Sc2GaSn3 (I41/amd, no. 141), (001) slab, 15.1 Å film
functional: GGA-PBEsol
electronic density of states near the Fermi level (within about 0.2 eV): 0.532 states/eV per atom

ordered Sn0.25Ge0.75 (R-3, no. 148), (11-20) slab, 15.5 Å film
functional: LDA
electronic density of states near the Fermi level (within about 0.2 eV): 0.328 states/eV per atom

bcc tantalum
functional: WC
electronic density of states near the Fermi level (within about 0.2 eV): 1.369 states/eV per atom
mean magnitude of the group velocity on the Fermi surface: 5.899 10⁵ m/s

CoPt2Ni (P4/mmm, no. 123)
functional: GGA-PBEsol
electronic density of states near the Fermi level (within about 0.2 eV): 1.179 states/eV per atom
mean magnitude of the group velocity on the Fermi surface: 3.406 10⁵ m/s
spin polarization near the Fermi level: -43.91 %
maximum site-projected spin moment: 1.874 μB